Crystal; Space group; System; Method; Remark; Result
O-decorated N vacancy close to the interface of Si3N4 on Si(001); -; z = 2.1 Å into amorphous Si3N4, with z = 0 at interface 1; HSE; "one site in one model; one charge is only metastable; includes a wider rearrangement of the stack; the defect moves or rebonds away from this site; this method missed its lab check"; Fermi energy relative to the Si VBM at which charge states 0 and -1 are equally stable -0.54 eV
perovskite CaTiO3 with 1 Na for Ca and 1 Nb for Ti in 8 formula units; -; one quasi-random cell, stress-free, space group P1, pseudocubic axes a ≤ b ≤ c, single domain at 0 K and fixed strain; r²SCAN+rVV10 with PBEsol's Born charges and ε∞; "this method missed its lab check; the perovskite cell's tilts and polarity may come from its cation order; the cell is polar, so this may be a frozen ferroelectric's response; its force constants are noisier than usual; r2SCAN+rVV10 overestimates undoped CaTiO3's permittivity"; "lowest principal static k-value 86.1; intermediate principal static dielectric constant 167; maximum principal static relative permittivity 346"
the gas-phase abstraction SiH(N(CH3)2)3 + H → SiH(N(CH2)(CH3))(N(CH3)2)2 + H2; -; -; ωB97M-V//ωB97X-D3(BJ); -; "κ_Eckart (highest TS, 100 °C) 2.2; κ_Eckart (highest TS, 200 °C) 1.6; κ_Eckart (highest TS, 300 °C) 1.4; κ_Eckart (highest TS, 400 °C) 1.3"
Al(C2H5)2Cl adsorbed on Al/Cu-terminated θ-CuAl2(101); -; -; rev-vdW-DF2; this method missed its lab check on binding energies; "adsorption free energy in the harmonic approximation at 200 °C and 10 Pa -0.14 eV; adsorption free energy in the harmonic approximation at 300 °C and 10 Pa 0.12 eV; adsorption free energy in the harmonic approximation at 400 °C and 10 Pa 0.38 eV"
bare Ru(0001) surface; -; band of the C-H stretch of CH3 bonded to Al and Ru (one mode per cell) at the reacting site after the step AlMe3 → AlMe2* + Me*, 1.0 nm² per periodic cell; rev-vdW-DF2; "such values missed their lab check in r2SCAN+rVV10; the product may have lower forms"; vibrational frequency in the harmonic approximation 2888 1/cm
reactant complex (RC) of the oxidative addition Ru(CO)4(g) + HBr(g) → RuHBr(CO)4(g); -; multiplicity: singlet; PW6B95-D3(BJ)//ωB97X-D3(BJ); not checked against measurements; relative enthalpy at 298 K (vs. separated reactants) -24.1 kJ/mol
reaction NiCp(NO)* → Ni(Cp)* + NO* on Ni/Si-terminated NiSi(111) precovered with 1.9 (Cp) per nm²; -; slab cell with a surface area of 1.54 nm²; optB88-vdW//rev-vdW-DF2; the same calculation in rev-vdW-DF2 missed its lab check on clean surfaces' barriers; "activation energy (E_a) relative to the adsorbed reactant state 0.41 eV; saddle-point energy with respect to the gaseous reactant -2.38 eV"
dmap adsorbed on Al-terminated NiAl(100); -; dmap: 1-dimethylamino-2-propoxide; optB88-vdW//rev-vdW-DF2; the same calculation in rev-vdW-DF2 missed its lab check; E_form using CH4, H2O, NH3 and H2 gases as references 1.63 eV
iridium (Ir); Fm-3m; (111) cleavage with S replacing Ir atoms at the fracture plane, S areal density 3.91 nm⁻², i.e. 1 per 4 in-plane primitive cells, uncharged cell, interlayer spacing 2.22 Å at the cut; r²SCAN+rVV10 on r²SCAN geometries; not checked against measurements; Griffith work of fracture after relaxation (both fracture surfaces together) 4.27 J/m^2
amorphous In-Ga-Zn-O (In:Ga:Zn = 4:1:1); -; "O atom (bonded to 2 In and 1 Ga; 2.63 Å from the defect) at an O vacancy holding two H (charge 0; as two H on metals; the missing O was bonded to 3 In and 1 Zn; nearest metals In at 2.2 Å, Zn at 2.2 Å, In at 2.3 Å, In at 2.5 Å and Ga at 3.2 Å)"; r²SCAN; "not checked against measurements; a learned potential made the glass; with the core hole its sign may differ"; "initial-state ΔBE(O 1s) vs. the O mean in the defect-free film -0.52 eV; change in the atom's initial-state O 1s binding energy on introducing the defect 0.04 eV"
wurtzite ZnO; P63mc; Li on Zn's site next to Si on Zn's site, charge +1, Cs symmetry, local vibrational mode: the 8th highest of 8 found about its light atoms, in a phonon gap; r²SCAN; "its lab check passed, but had no case like this; further local modes may be missing"; "vibrational frequency in the harmonic approximation 289 1/cm; harmonic LVM frequency ω with ³⁰Si instead of ²⁸Si as the defect Si atom 289 1/cm; harmonic mode frequency ω (defect Li as ⁶Li instead of ⁷Li) 291 1/cm"
amorphous InZnO_x (In/Zn = 1/5); -; "O atom (bonded to 1 In and 3 Zn; 2.91 Å from the defect) at an O vacancy with one H 2.7 Å away (charge -1; as H on metal; the missing O was bonded to 4 Zn; the metals nearest to the vacant site are Zn at 1.6 Å, Zn at 1.7 Å, Zn at 1.7 Å, Zn at 2.8 Å and Zn at 3.1 Å)"; LAK on r²SCAN geometries; "such values missed their lab check; a learned potential made the glass; metals trap two of the electrons, and in HSE06 such forms are almost never as stable as charge +1"; ¹⁷O quadrupole coupling constant (C_Q) 4.91 MHz
cubic Y2O3; Ia-3; F on O's site next to Zr on Y's site, in its lowest form at each charge; DD-r²SCAN; "the supercell may bias an open shell's anisotropy; not checked against measurements"; "minimum principal component of the elastic dipole tensor, charge state -1, Fermi level at the valence band maximum (positive for expansion) 0.4 eV; intermediate principal value of the elastic dipole tensor (positive = expansive) for charge state -1, Fermi level at the VBM 2.9 eV; largest elastic dipole eigenvalue at charge -1, Fermi energy at the valence-band maximum (positive if the lattice expands) 7.1 eV"
α-Al2O3; R-3c; Ga on Al's site next to Mg on Al's site, charge 0, spin 1/2, about C1 symmetry, nucleus: Al with 6 O at 1.83 to 2.00 Å, 1.95 Å from the atom with the most spin; PBEsol on HSE06 geometries; -; "quadrupole coupling constant C_Q(²⁷Al) 3.74 MHz; spin density integrated over the atom's Voronoi cell -0.003 electrons"
amorphous Ga-Zn oxide (Ga:Zn = 5:1); -; "O atom (bonded to 2 Ga and 1 Zn; 2.65 Å from the defect) at interstitial H (charge +1; as a hydroxyl; nearest metals Ga at 2.5 Å, Ga at 2.5 Å, Ga at 2.8 Å, Zn at 3.1 Å and Zn at 3.3 Å)"; r²SCAN; "such values missed their lab check; a learned potential made the glass"; "¹⁷O quadrupole coupling constant (C_Q) 4.17 MHz; electric field gradient asymmetry parameter 0.58"
substitutional Ni on the W site next to Se vacancy in freestanding 2H-WSe2 monolayer; -; -; dielectric-dependent range-separated hybrid r²SCAN; such values missed their lab check; "(0/+1) charge transition level above the VBM 0.57 eV; (0/+1) charge transition level below the CBM 2.01 eV; absolute (+1/0) transition level (vacuum level = 0) -5.20 eV; (−1/0) charge transition level above the VBM 1.61 eV; (−1/0) charge transition level below the CBM 0.97 eV; absolute (0/-1) transition level (vacuum level = 0) -4.16 eV"
bare tetragonal SrTiO3(001), TiO2-ended; -; ordered monolayer of the alcohol C10H5F17O (R-OH → RO* + H*, R = 1H,1H,2H,2H-perfluorodecyl, H* on a surface anion), 3.3 molecules/nm², 1 per cell; optB88-vdW on rev-vdW-DF2 geometries; "this kind of calculation missed its lab check; such changes were mostly too negative"; ΔWF upon coating (vacuum-level offset, band bending not included) 0.48 eV
aqueous reaction Si(NH2)2(OH)-NHSiH3 + HF2⁻ (Si–N scission, SiN_x cluster model); -; 2 extra explicit H2O, [etchant] = 1 M, associative pathway; r²SCAN-D4/SMD//B3LYP-D4; this method missed its lab check; "Gibbs energy ΔG at 25 °C of the third intermediate (an adduct) referenced to infinitely separated reactants 22.5 kJ/mol; Gibbs free energy of TS4 (Si–N cleavage and H transfer) relative to the separated reactants at 25 °C 33.1 kJ/mol; relative Gibbs energy of the post-reaction complex (25 °C, separated reactants as zero) -48.0 kJ/mol"
amorphous InGaO_x (In/Ga = 2/1); -; "O atom (neighbours Ga at 1.84 Å (which has 4 O), In at 2.18 Å (6 O), In at 2.26 Å (5 O); 2.58 Å from the defect) at interstitial H (charge -1; as H on metal; nearest metals Ga at 1.6 Å, In at 2.5 Å, In at 2.8 Å, In at 3.0 Å and Ga at 3.2 Å)"; HSE06 on r²SCAN geometries; "such values missed their lab check; a learned potential made the glass; usually not the lowest form at this charge"; "¹⁷O quadrupole coupling constant (C_Q) 4.40 MHz; electric field gradient asymmetry parameter 0.30"
CH3CH2I* → C2H5* + I* on Rh(111) already carrying 3.0 × 10¹⁴ CH2CHCH2/cm²; -; slab cell with a surface area of 1.01 nm²; rev-vdW-DF2; not checked against measurements; surface reaction energy ΔE, each adsorbate in its own cell -1.36 eV
TiB2; P6/mmm; Mg migration by the interstitial mechanism; r²SCAN; -; "magnesium Bader net charge in the minimum-energy state 1.49 e; magnetic moment of Mg in the lowest-energy state 0 μ_B; relaxation volume Ω_rel of the lowest-energy state 22.1 Å3; d_min(Mg-B) in the lowest-energy configuration 1.98 Å; d_min(Mg-Ti) in the lowest-energy configuration 2.45 Å"
amorphous In-Ga-Zn oxide (In:Ga:Zn = 5:1:6); -; "O atom (bonded to 2 In and 3 Zn; 2.71 Å from the defect) at an O vacancy holding one H (charge +1; as H on metal; the missing O was bonded to 1 In and 2 Zn; nearest metals Zn at 1.9 Å, Zn at 2.0 Å, In at 2.3 Å, Zn at 2.8 Å and Zn at 3.1 Å)"; r²SCAN; "not checked against measurements; a learned potential made the glass; includes a lasting rearrangement of the glass; without the cell's charged background, about 0.2 eV higher per unit of positive charge; with the core hole its sign may differ"; "initial-state ΔBE(O 1s) vs. the O mean in the defect-free film 0.22 eV; change in the atom's initial-state O 1s binding energy on introducing the defect 0.15 eV"
glassy Ga2O3; -; "O atom (bonded to 3 Ga; 2.23 Å from the defect) at an O vacancy with one H 2.3 Å away (charge -1; as H on metal; the missing O was bonded to 3 Ga; the metals nearest to the vacant site are Ga at 1.0 Å, Ga at 1.7 Å, Ga at 3.0 Å, Ga at 3.5 Å and Ga at 3.6 Å)"; r²SCAN; "not checked against measurements; a learned potential made the glass; metals trap two of the electrons; includes a lasting rearrangement of the glass; without the cell's charged background, about 0.2 eV higher per unit of positive charge; with the core hole its sign may differ"; "initial-state ΔBE(O 1s) vs. the O mean in the defect-free film -1.02 eV; change in the atom's initial-state O 1s binding energy on introducing the defect -0.94 eV"
LaCl3(10-10); -; reaction La* + 3 Cl* + 2 HNMe2(g) → La vacancy + LaCl(NMe2)2(g) + 2 HCl(g) at a top La atom (originally bonded to 8 Cl), 1.96 nm² slab cell; ωB97M-V//r²SCAN+rVV10; r2SCAN+rVV10 missed its lab check on which materials etch; overall reaction energy per atom removed 8.24 eV
Sn in place of one Ti atom in the top plane of the Ti(0001) surface; -; -; BEEF-vdW on rescaled rev-vdW-DF2 geometries; "the same calculation in rev-vdW-DF2 missed its lab check on pure metals; magnetic, but relaxed without spin"; substitutional energy of Sn at the Ti site (reference states: crystalline α-Sn and Ti) -2.21 eV
diffusion of the pair of substitutional Ni and a vacancy on Al sites in bulk Al3Sc; -; -; r²SCAN; this method missed its lab check; E_mig 1.24 eV
O_i near the interfaces of Hf0.5Zr0.5O2 with a SiO2 interlayer on Si(001); -; 0.1 Å into the amorphous Hf0.5Zr0.5O2 from interface 2, the first interface of SiO2 with Hf0.5Zr0.5O2, bonded to 1 Si + 2 Zr at charge 0, bonded to 1 Si + 2 Zr at charge -2, Fermi level at the VBM of Si, against O2 molecules; r²SCAN; "one site in one model; the defect moves or rebonds away from this site; its depth differs with its charge; not checked against measurements"; formation energy, charge state -2 -2.80 eV
polar Pca2₁ HfO2 with cation-site fractions of 9.38% Ga and 9.38% V; -; zero external stress, one Hf26Ga3V3O64 SQS supercell, one domain, index 1 for the long axis and 3 for the polar axis, pointing along P relative to fluorite; r²SCAN; not checked against measurements; "elastic modulus C44 77 GPa; elastic modulus C55 18 GPa; elastic modulus C66 77 GPa"
bimolecular gas-phase exchange SiH2I2 + BBr3 → SiHBrI2 + BHBr2; -; -; transition-state theory with Eckart tunneling on PW6B95-D3(BJ)//ωB97X-D3(BJ); not checked against measurements; "log10 of the high-pressure-limit rate constant (cm³ molecule⁻¹ s⁻¹) at 100 °C -25.1; log10 of the high-pressure-limit rate constant (cm³ molecule⁻¹ s⁻¹) at 200 °C -23.1; log10 of the high-pressure-limit rate constant (cm³ molecule⁻¹ s⁻¹) at 300 °C -21.8; log10 of the high-pressure-limit rate constant (cm³ molecule⁻¹ s⁻¹) at 400 °C -20.9"
monoclinic zirconia; -; complex formed by a H interstitial and an Y dopant on a Zr site (H_i–Y_Zr), charge -1, spin 1/2, about C1 symmetry, nucleus: O with 4 Zr at 2.15 to 2.26 Å, 3.87 Å from the atom with the most spin; PBEsol on HSE06 geometries; this charge is never the stable one; "isotropic hyperfine parameter a for ¹⁷O 0.17 MHz; electron–nuclear dipolar coupling constant T for ¹⁷O (A∥ = A_iso + 2T) -2.77 MHz; ¹⁷O quadrupole coupling constant -0.54 MHz; spin density integrated over the atom's Voronoi cell 0.030 electrons"
α-cristobalite SiO2(101) at a surface fluorine density of 4.9 nm⁻²; -; ligand transfer F* + BF2Cl → Cl* + BF3, which hands Cl to a top Si atom (originally bonded to 3 O and 1 F), 1.63 nm² slab cell; transition-state theory on rev-vdW-DF2//r²SCAN+rVV10; r2SCAN+rVV10 missed its lab check on barriers; "log10 r (r in s⁻¹ per free site) from the gas phase at 1 Torr, 150 °C -12.1; log10 r (r in s⁻¹ per free site) from the gas phase at 1 Torr, 250 °C -9.6; log10 r (r in s⁻¹ per free site) from the gas phase at 1 Torr, 350 °C -7.9; log10(k/s⁻¹) from the adsorbed state at 150 °C -3.5; log10(k/s⁻¹) from the adsorbed state at 250 °C -0.7; log10(k/s⁻¹) from the adsorbed state at 350 °C 1.2"
reaction CH3* → CH2* + H* on Al-terminated Al3Ti(110) precovered with 8.6 CH3 per nm²; -; slab cell with a surface area of 1.4 nm²; rev-vdW-DF2; "this method missed its lab check on clean surfaces' barriers; the surface itself rearranges; the layer rearranges into a lower form than its reference; an adsorbed state may be short-lived; the layer has a lower arrangement that the search missed; the layer is metastable; only an estimate, as no saddle converged"; reverse E_a relative to isolated adsorbed products 1.14 eV